- As substituting for Si at the coincidence interface of Pnma NiSi(010) with Ta-terminated WC-type TaN(0001), most stable site, one solute atom per 1.42 nm², matched at 5:19 surface cells, rotated by 7.4°, TaN strained by 3.5% and -3%: r²SCAN (remark: an idealized interface, with no sites tried inside the TaN) shortest As-Ni distance from the solute 2.33 Å, shortest As-Ta distance from the solute 2.66 Å, shortest As-Si distance from the solute 2.99 Å, Bader charge of the As solute -0.54 e, Voronoi volume of the As solute 14.4 Å³